Simulation summary

An ordered alloy with Sn substituting for 1 of 8 In atoms in InP in #216 (neutral In7SnP8 cell of symmetry F-43m, in tension along [111], other stresses relaxed) was studied in r2SCAN, where its [1-10] lateral strain at a longitudinal tensile strain of 1% equals -0.3 %, its [1-10] lateral strain at a longitudinal tensile strain of 2.5% equals -0.8 %, its [1-10] lateral strain at a longitudinal tensile strain of 5% equals -1.4 %, its [1-10] lateral strain at a longitudinal tensile strain of 7.5% equals -1.9 %, its [1-10] lateral strain at a longitudinal tensile strain of 10% equals -2.3 % and its [1-10] lateral strain at a longitudinal tensile strain of 12.5% equals -2.6 %. Within HSE06 on r2SCAN geometries, a Zn atom (bonded to 4 O; 3.44 Å from the defect) at an O vacancy holding two H (charge 0; as two H on metals; the missing O was bonded to 2 Ga and 2 Zn; nearest metals Zn at 1.9 Å, Ga at 2.0 Å, Ga at 2.1 Å, Zn at 2.4 Å and Zn at 3.4 Å) in a-InGaZnO (In:Ga:Zn = 1:3:2) (remark: such values missed their lab check; a learned potential made the glass) is found to have a ⁶⁷Zn quadrupole coupling constant (C_Q) of 27.9 MHz. polar orthorhombic (Pca21) HfO2 with In on 6.25% of the cation sites and compensating vacancies on 1.56% of the O sites ((001) film at -2% biaxial strain, one quasi-random Hf30In2O63 cell, uniform polarization reversal with the polar and spacer layers swapping roles) was studied in r2SCAN (remark: not checked against measurements), where its ΔE_sw (switching barrier) equals 70.5 meV per formula unit, its energy of the polarization-reversed state with respect to the starting state, for a fixed dopant arrangement equals 12.6 meV per formula unit and its P_s along c (ΔP/2) equals 54.3 μC/cm2. Au on Si's site next to Se on Si's site in diamond cubic Si in Fd-3m (net spin 2 μB at charge +1 and 1 μB at charge 0) was studied in DD-r2SCAN + one-dimensional multiphonon theory with HSE06 coupling (remark: the spin is unsure; from an extrapolated curve; such values missed their lab check badly, and real capture can be far faster), where its direct MPE hole capture cross section at 300 K (initial charge 0) equals 3.7e-17 cm². An O atom (bonded to 1 In and 2 Ga; 3.18 Å from the defect) at an O vacancy holding one H (charge +1; as H on metal; the missing O was bonded to 1 In and 2 Zn; nearest metals Zn at 1.9 Å, Zn at 2.0 Å, In at 2.1 Å, In at 3.3 Å and Ga at 3.4 Å) in a-InGaZnO (In:Ga:Zn = 3:1:2) was studied in HSE06 on r2SCAN geometries (remark: such values missed their lab check; a learned potential made the glass), where its ¹⁷O quadrupolar coupling constant C_Q equals 5.41 MHz. W replacing Hf next to a Hf-site vacancy (WHf–VHf) in baddeleyite-type HfO2 (charge -1, spin 1/2, about C1 symmetry, nucleus: W with 7 O at 1.75 to 2.30 Å, part of the defect, 3.67 Å from the atom with the most spin) was studied in DD-PBE0 on HSE06 geometries (remark: transition-metal guests' couplings missed their lab check; this charge is never the stable one; the PAW potential made test molecules' isotropic parts too large; the isotropic part lacks core polarization), where its A_iso(¹⁸³W) equals -0.51 MHz. An In atom (bonded to 5 O; 2.08 Å from the defect) at an O vacancy (charge +2; the missing O was bonded to 3 In and 1 Ga; nearest metals In at 2.1 Å, Ga at 2.2 Å, In at 2.3 Å, In at 2.6 Å and Ga at 3.4 Å) in amorphous InGaO_x (In/Ga = 1/1) was studied in LAK on r2SCAN geometries (remark: such values missed their lab check, which had only other elements; a learned potential made the glass), where its ¹¹⁵In C_Q equals 288 MHz. Within HSE06, a Ga-site vacancy next to F at an interstitial site (V_Ga–F_i) in α-GaN (net spin 2 μB at charge 0 and 1 μB at charge -1) (remark: the same atoms are lower as another defect; the spin is unsure; the carrier changes its orbital on the way; such barriers missed their lab check, and real ones can be far lower) is found to have a Marcus barrier for conduction-band electron capture by the 0 charge state of 0.53 eV. Within TASK on r2SCAN+rVV10 geometries, antimony-doped 2H-WSe2 (P63/mmc) at a doping concentration of 2.0×10²¹ cm⁻³ (6.25% of Se sites) (bulk layered crystal, periodic array of neutral dopants, at the undoped r2SCAN+rVV10 lattice, no spin-orbit coupling) (remark: not checked against measurements; the sampled k-points may miss some valleys) is found to have a Fermi energy measured down from the top of the valence band in the dopant-free host with as many holes and a uniform neutralizing background of 0.468 eV. Within LAK on r2SCAN geometries, an O atom (bonded to 2 In, 1 Ga and 1 Zn; 3.79 Å from the defect) at an O vacancy (charge 0; the missing O was bonded to 2 Ga; nearest metals Ga at 1.7 Å, Ga at 1.7 Å, Zn at 2.7 Å, Ga at 2.9 Å and Zn at 3.1 Å) in amorphous In-Ga-Zn oxide (In:Ga:Zn = 1:4:1) (remark: such values missed their lab check; a learned potential made the glass) is found to have a ¹⁷O quadrupolar coupling constant C_Q of -2.40 MHz. Within r2SCAN, substitutional Cu on Si sites at the (103)[010] symmetric tilt grain boundary of C11b-WSi2 (one solute atom per 1.00 nm²) (remark: not checked against measurements) is found to have a change in ideal work of separation per segregant atom, Rice-Wang thermodynamic model, segregant at its most favourable site on either fracture surface (negative if embrittling) of 0.94 eV, a change in work of separation per area, solute in the most favourable surface site on either side of the fracture of 0.15 J m⁻² and an energy to transfer the solute from a substitutional site in bulk WSi2 to its most stable site on either fracture surface of 0.05 eV. One impact of a neutral 25 eV Ar atom on rearranged form of amorphous SiO2 with F (incident along the normal, aimed at a point 0.1 Å from the highest atom, which is F, on a line that passes 0.10 Å from F 0.8 Å above the top and 1.02 Å from Si 0.4 Å below the top, slab at 0 K, depths below the host's highest atom, negative above it) was studied in r2SCAN molecular dynamics (remark: the total energy wasn't well conserved; one trajectory, not a mean; a learned potential made the glass), where its kinetic energy of the substrate at t = 1.2 fs equals 0.00 eV, its kinetic energy of the substrate at t = 7.1 fs equals 0.00 eV, its kinetic energy of the substrate at t = 13.1 fs equals 0.09 eV, its kinetic energy of the substrate at t = 20 fs equals 4.62 eV, its kinetic energy of the substrate at t = 41.5 fs equals 17.14 eV and its kinetic energy of the substrate at t = 74.8 fs equals 14.08 eV. TiAl in P4/mmm (L10 structure, in uniaxial strain normal to (001), lateral lattice held) was studied in r2SCAN (remark: run without spin, though a magnetic state lies lower at the highest stress; past the first instability in r2SCAN), where its dilatation at 6% applied strain in tension equals 6.0 %, its dilatation at 9% applied strain in tension equals 9.0 %, its dilatation at 12% applied strain in tension equals 12.0 %, its dilatation at 15% applied strain in tension equals 15.0 %, its dilatation at 18% applied strain in tension equals 18.0 % and its dilatation at 21% applied strain in tension equals 21.0 %. An O atom (bonded to 3 In at 2.07 to 2.15 Å) in amorphous InZnO_x (In/Zn = 2/1) (defect-free, quenched sample 3) was studied in HSE06 on r2SCAN geometries (remark: such values missed their lab check; a learned potential made the glass), where its ¹⁷O quadrupolar coupling constant C_Q equals 4.83 MHz. Ta-doped β-Ga2O3 (C2/m, 8.33% of Ga sites substituted, 3.2×10²¹ cm⁻³) (periodic array of neutral dopants, site beside 6 O, at the undoped r2SCAN lattice, site symmetry m, no spin-orbit coupling) was studied in r2SCAN (remark: not checked against measurements; dopant states pin the Fermi level, so the carrier count is an estimate), where its mean energy of the second-lowest majority-spin Ta d level in the conduction band relative to the VBM equals 4.86 eV, its onset of the second-lowest majority-spin Ta d-derived conduction-band level above the VBM equals 4.46 eV, its upper edge of the second-lowest majority-spin tantalum d level in the conduction band above the valence-band maximum equals 5.14 eV, its occupied fraction of the second-lowest majority-spin Ta d-like level in the CB equals 17 % and its Ta weight of the second-lowest majority-spin Ta d level in the CB equals 70 %. [Cd(SO4)(OH)(H2O)3]- (solvent: water) (distorted trigonal bipyramidal, singlet, ligand bound by 1 sulfuryl O; ligand, in any protonation state: sulfate) was studied in ωB97M-V/SMD//B3LYP-D4 with no outer waters, where its Wiberg bond order from Cd to the ligand's sulfuryl O equals 0.11, its cadmium–hydroxo Wiberg bond order (WBO) equals 0.28, its minimum Cd–water Wiberg bond order equals 0.08 and its largest Cd–water Wiberg bond order equals 0.11.